DFT results

Q: What does a collision-limit estimate on r2SCAN-D4//PBE0-D3(BJ) give for the gas-phase reaction ZnH(tBu) → ZnH + tBu (remark: not checked against measurements)?
A: The log₁₀ of the upper-bound high-pressure-limit rate coefficient in s⁻¹ at 200 °C is -5.6, the log₁₀ of the upper-bound high-pressure-limit rate coefficient in s⁻¹ at 300 °C is -1.4 and the log₁₀ of the upper-bound high-pressure-limit rate coefficient in s⁻¹ at 400 °C is 1.5.

Task: estimate the CCSD(T)//ωB97X-D3(BJ) result for electron ionization of gaseous HfCl(OH)3 with neutral loss of HfCl(OH)2 to leave OH⁺ and 2 free electrons (remark: not checked against measurements).
Answer: thermochemical threshold E_th(0 K) 18.63 eV

Task: estimate the r2SCAN+rVV10 result for a full inhibitor layer of methanesulfonic acid (bound by MeSO3H + OH* → CH3SO3* + H2O) on OH-terminated amorphous Al2O3 (7.2 OH nm⁻²) (3.6 molecules per nm² in a 1.11 nm² surface cell) (remark: one patch of a glass that a learned potential made; the slab has a lower form).
Answer: top of the occupied states of the slab on the absolute (vacuum) energy scale -6.58 eV and lowest unoccupied level of the slab relative to vacuum -2.13 eV

Q: What does r2SCAN-D4//PBE0-D3(BJ) give for the gas-phase reaction InH2(vinyl) → InH2 + vinyl (remark: not checked against measurements)?
A: The ΔH_diss(298 K) of the bond is 275.9 kJ/mol.

Task: estimate the rev-vdW-DF2 result for the atomic H adsorbate on the Mo(110) slab (10.7 H/nm² adlayer (6 per cell), weakest-bound atom in its most stable position, in the presence of the other adatoms).
Answer: H local vibrational mode (LVM) frequency, lowest of three, host frozen 774 1/cm, middle of the three vibrational frequencies of H (host atoms fixed) 823 1/cm and frequency ν of the stiffest of the three localized H modes with the host held fixed 1187 1/cm

Q: What does rev-vdW-DF2//PBE0-D3(BJ) give for the gas-phase reaction Al(EtCp) → Al(CH3) + cyclo[C(CH2)CHCHCHCH] (remark: not checked against measurements)?
A: The heat of reaction, ΔH, at 298 K is 241.0 kJ/mol.

Task: estimate the transition-state theory on r2SCAN+rVV10 result for the reaction [C2H3O2]* + Mo(cht)(CO)3 → [C2H3O2]Mo(cht)(CO)2* + CO (Mo(cht)(CO)3 = tricarbonyl(cycloheptatriene)molybdenum) at a full inhibitor layer of acetic acid (bound by AcOH → C2H3O2* + ½ H2; 7.4 per nm²), less one molecule per cell, on bare W(110) (1.48 nm² cell, gas at 10 Pa) (remark: not checked against measurements; a lower path may exist; from a constrained structure, not a true saddle; with estimated vibrations).
Answer: lg(A/s⁻¹) for the forward reaction of the adsorbed reactant, T = 250 °C 9.4 and log10(k/s⁻¹) from the adsorbed state at 250 °C -10.3

Task: estimate the PBE0-D3(BJ)/SMD//B3LYP-D4 result for the aqueous cleavage of the Ta-O bond of TaO(OH)2-OTaO(OH)2 (a cluster model of Ta2O5) by NH3 (3 further explicit waters, etchant at 1 mol/L, a path on which the metal first binds the new group) (remark: this method missed its lab check; the change with temperature is unreliable; the metal has fewer neighbors than in many solids, so may react far more easily than its film; the metal may hold too few waters; ωB97M-V's barriers on metals are below measured ones; forms with a further bridge, which can be much lower, were left out).
Answer: log10(k_Eyring/s⁻¹) per bond at 80 °C with 1 mol/L etchant 3.4

Task: estimate the r2SCAN+rVV10 result for an inhibitor layer of benzotriazole (bound by benzotriazole + OH* → C6H4N3* + H2O) on OH-terminated amorphous SiO2 (4.1 OH nm⁻²) (1.45 nm² periodic slab model) (remark: this method missed its lab check on layers' densities and losses; one patch of a glass that a learned potential made; the slab has a lower form).
Answer: reaction energy per added molecule from 0 to 0.7 per nm² 0.12 eV and reaction energy per added molecule from 0.7 to 1.4 per nm² 0.18 eV

Task: estimate the harmonic transition-state theory on rev-vdW-DF2 result for CHNH* → CH* + NH* on the Si-terminated C49-TiSi2(021) surface (a < c < b) (remark: this method missed its lab check on barriers).
Answer: base-10 logarithm of the forward reaction rate constant in s⁻¹ at 200 °C 7.0, base-10 logarithm of the forward reaction rate constant in s⁻¹ at 300 °C 8.0, base-10 logarithm of the forward reaction rate constant in s⁻¹ at 400 °C 8.8 and log10 of the reverse rate coefficient in s⁻¹ per surface site at 300 °C, for unit coverages of the reacting species -3.4

Q: What does HSE06 on r2SCAN+rVV10 geometries give for Ga/Nb co-substituted Pca2₁ ZrO2 (Ga on 3.12% of cation sites, Nb on 3.12% of cation sites) (stress-free, single Zr30GaNbO64 special quasirandom structure, collective polarization reversal through the nonpolar tetragonal intermediate)?
A: The calculated E_g (at the transition state) is 4.87 eV.

Task: estimate the r2SCAN+rVV10 result for one Ar atom in amorphous Al2SiO5 network (TS at one cell's bottleneck, 5 Al/2 Si/7 O ring, center 1.48 Å from nearest undisplaced glass atom, min. contact Ar–O 2.46 Å) (remark: a learned potential made the glass; bonds of the glass change).
Answer: largest harmonic wavenumber of the guest species with the host immobilized 300 1/cm and guest harm. vib. freq. (2nd highest, glass fixed) 190 1/cm

Task: estimate the HSE06 result for O vacancy decorated with 2 H atoms near the amorphous Al2O3/amorphous InGaZnO4 interface (in the amorphous Al2O3, 1.2 Å away from interface 1) (remark: one site in one model; one charge is only metastable; the passivant doesn't stay bonded at the defect; includes a wider rearrangement of the stack; an unsure charge correction; its depth differs with its charge; this method missed its lab check).
Answer: (+4/+3) charge transition level above the a-InGaZnO4 VBM 3.46 eV

Q: What does r2SCAN on r2SCAN+rVV10 geometries give for Al dopant on the Hf site at the 180° (100) domain wall in orthorhombic Pca2_1 Hf0.5Zr0.5O2 (with the tetragonal pattern reversed and the polar layers in register, cations ordered in planes that alternate along c, charge -1, defect at (0, 0, 0) of the non-polar parent's cell, one defect per 51 Å² of wall, wall moving with oxygen crossing the cation plane) (remark: not checked against measurements; the wall slides freely from some places; uncorrected for its images' field, which can attract the wall)?
A: The overall activation energy for the domain wall to cross the defect, easier direction is 0.358 eV and the maximum cumulative energy rise as the domain wall passes the defect, harder direction is 0.526 eV.

Q: What does ωB97M-V/C-PCM//B3LYP-D4 give for the reaction HCl + Ga(OH)2(OGaF2(H2O))(H2O) → GaF2Cl(H2O) + Ga(OH)3(H2O) in water (undissociated species, c = 1 mol/L, pure H2O as implicit solvent only) (remark: checked against only a few measurements)?
A: The free energy of reaction ΔG_r (T = 25 °C) is -10.8 kJ/mol.

Task: estimate the transition-state theory on r2SCAN+rVV10 result for one H2O molecule in a-SiOₓ (x = 1.5, Si44O66 model) (in the ring of 7 Si and 5 O forming one cell's limiting constriction, whose centre lies 2.29 Å from the nearest atom of the undistorted network, shortest contact 1.67 Å for H···O) (remark: not checked against measurements; the glass is a bond-switching model; may hold only below about 10^2 Pa; uncertain by an order of magnitude or more; a real film may be far more permeable).
Answer: log₁₀[P/(mol m⁻¹ s⁻¹ Pa⁻¹)] (that cell, dilute gas, 25 °C) -20.8

Task: estimate the optB88-vdW//rev-vdW-DF2 result for AlH3Cl/γ-TiAl(110) (Al-terminated) (remark: the same calculation in rev-vdW-DF2 missed its lab check; a bond is so stretched that an adsorbate may be little more than its pieces).
Answer: formation energy E_f with respect to solid aluminum and gaseous HCl and H2 -2.73 eV

Q: What does r2SCAN + transition-state theory with r2SCAN vibrations give for a lutetium monovacancy (VLu) in LuSi in #63 (remark: this method missed its lab check on diffusion in compounds)?
A: The base-10 logarithm of the a-axis defect diffusivity in cm²/s at 300 °C is -21.7.

Q: What does a mean-field microkinetic model on RPBE//rev-vdW-DF2 (worse than guessing on published processes) give for thermal ALD of IrAl on Al/Ir-terminated IrAl(110) from IrF6, then Al(CH3)2Cl, then H2 (doses: 10 Pa for 2 s then 100 Pa for 10 s then 100 Pa for 10 s, with 5 s purges) (remark: this model missed its lab check; saturation is unsure, as dense layers rebuild the surface; a dose's limit may be the assumed depth at some temperatures)?
A: The onset temperature of the ALD window in a scan from 50 to 400 °C is 350 °C and the atomic layer deposition window, upper temperature (scanned 50–400 °C) is 400 °C.

Q: What does r2SCAN give for a Ga atom (bonded to 4 O; 3.27 Å from the defect) at interstitial H (charge +1; as a hydroxyl; nearest metals Ga at 2.4 Å, Zn at 2.4 Å, In at 3.1 Å, Ga at 3.3 Å and Ga at 3.3 Å) in low-density a-InGaZnO4 (ρ = 5.24 g/cm³) (remark: not checked against measurements; a learned potential made the glass; without the cell's charged background, about 0.2 eV higher per unit of positive charge; with the core hole its sign may differ)?
A: The initial-state chemical shift of the Ga 1s binding energy from its mean in the defect-free film is 0.25 eV and the initial-state Ga 1s core-level shift (CLS) from the same atom's binding energy in the pristine structure is 0.06 eV.

Q: What does r2SCAN-D4//ωB97X-D3(BJ) give for the gas-phase dissociative ionization e⁻ + AlMe3(SMe2) → AlMe2(SMe2)⁺ + CH3 + 2 e⁻ (remark: not checked against measurements)?
A: The thermochemical threshold E_th(0 K) is 8.30 eV.

Q: What does PBE0-D3(BJ)//ωB97X-D3(BJ) give for the gas-phase dissociative ionization e⁻ + GaMe2(NHMe) → GaMe(NHMe) + CH3⁺ + 2 e⁻ (remark: not checked against measurements)?
A: The thermochemical threshold E_th(0 K) is 13.17 eV.

Task: estimate the r2SCAN result for a ruthenium-for-molybdenum substitution (RuMo) in Mo2N in #141.
Answer: Bader charge on Ru 0.12 e, local magnetic moment on Ru 0.0 Bohr magnetons, relaxation volume ΔV_rel -0.3 Å^3 and nearest Ru–N separation 2.08 Å

Task: estimate the r2SCAN result for GaN in P63mc (wurtzite structure, in compression along [2-1-10], other stresses relaxed) (remark: not checked against measurements; approximate; only a few wavevectors were tested).
Answer: critical true stress σ_c (elastic instability occurs first) 65.8 GPa and compressive ε_eng at instability onset 15.4 %

Task: estimate the B2GP-PLYP-D3(BJ)//ωB97X-D3(BJ) result for the gas-phase electron–AlCl2(PH3) collision process yielding the AlCl(PH3)⁺ fragment ion, a neutral Cl atom and 2 free electrons (remark: not checked against measurements).
Answer: thermochemical threshold E_th(0 K) 10.89 eV

Q: What does r2SCAN on HSE06 geometries give for an oxygen monovacancy (VO) in argutite (GeO2) (charge +1, spin 1/2, about C2v symmetry, nucleus: Ge with 5 O at 1.78 to 1.85 Å, 3.7 Å from the atom with the most spin) (remark: this charge is never the stable one; the isotropic part lacks core polarization)?
A: The ⁷³Ge Fermi contact hyperfine interaction is -18.2 MHz and the b(⁷³Ge) (hyperfine tensor with A∥ = a + 2b) is -1.02 MHz.

Q: What does rev-vdW-DF2 with HSE06 band edges give for a nitrogen-for-fluorine substitution (NF) in rhombohedral YOF (Δμ_i = 0 for all elements, relative to the elemental phases) (remark: not checked against measurements)?
A: The E_form (E_F at midgap) is 7.26 eV and the stable charge state q at midgap E_F is -2 e.

Task: estimate the r2SCAN+rVV10 result for the reaction Si-H* + HfCp(OMe)3 → Si-Hf(C5H5)(OMe)2* + MeOH (HfCp(OMe)3 = (cyclopentadienyl)trimethoxohafnium) on H-passivated Si(100)-2×1 with each dimer atom bonded to one H (1.18 nm² periodic slab model).
Answer: Hf–Si bond length of the newly formed bond in the product 2.75 Å

Task: estimate the r2SCAN ΔSCF result for a vacancy of O in Si2N2O in Cmc21 (charge -2, atom: N with 3 Si at 1.67 to 1.77 Å, 2.8 Å from the defect) (remark: such values missed their lab check).
Answer: N 1s core-level shift (CLS) referenced to the ideal bulk crystal -2.64 eV, N 1s initial-state CLS vs. defect-free bulk -2.15 eV and final-state term of the N 1s CLS (referenced to the defect-free bulk) -0.49 eV

Task: estimate the HSE06 on r2SCAN geometries result for the 81 O atoms in amorphous In-Zn oxide (In:Zn = 1:3) (defect-free, quenched sample 2) (remark: such values missed their lab check; a learned potential made the glass).
Answer: ¹⁷O C_Q magnitude averaged over all sites 2.43 MHz, mean absolute ¹⁷O quadrupolar coupling constant C_Q over the 5 sites coordinated by 3 metal atoms 4.28 MHz, mean absolute ¹⁷O quadrupolar coupling constant C_Q over the 67 sites coordinated by 4 metal atoms 2.33 MHz and mean absolute ¹⁷O quadrupolar coupling constant C_Q over the 9 sites coordinated by 5 metal atoms 2.20 MHz

Q: What does PBEsol on rescaled r2SCAN geometries give for a free-standing (100) nanofilm (thickness 1.79 nm) of NiSi in #62 (28 atomic layers, Si termination top and bottom, bulk-truncated d_12(Si–Ni) = 0.87 Å) (remark: this method missed its lab check on elements' work functions)?
A: The electron work function is 4.91 eV.

Q: What does PBE0-D3(BJ)//ωB97X-D3(BJ) give for the gas-phase dissociative ionization e⁻ + Ge(O)Me2 → GeMe2⁺ + O + 2 e⁻ (remark: not checked against measurements)?
A: The thermochemical threshold E_th(0 K) is 12.42 eV.